Computed values

When a surface Mo atom (bonded to 2 O and 10 Mo, and to Cl of the adsorbate; 1.1 Å below the adsorbate-free surface's top heavy atom) beside reacted SiCl4 (split into Cl3Si (on O) and Cl (on Mo)) on 0.5 ML O(3-fold hollow)/Mo(110)-(2×1) (adsorbate coverage of 0.89 per nm²) is calculated with PBEsol ΔSCF on r2SCAN+rVV10 geometries (remark: its lab check passed, but had no case like this; other products may be lower), the Mo 3d5/2 XPS peak position on a Fermi-referenced binding-energy scale calibrated with one measured line is 228.27 eV and the XPS chemical shift of Mo 3d5/2 from the substrate component is 0.37 eV.